* Hf2TiO6 [C2/m]: MS0 E_mix (ref. HfO2 and TiO2, both C2/m) 5.112 meV/atom